Simulation summary

## In3AgSb2Te2 (P-4m2)
PBEsol results
min. optical phonon freq. at Γ (imag. as negative): 28.69 cm^-1

## Al5Cu2Ti (I4/mmm)
HSE06 results
average volume per atom: 14 Å³/atom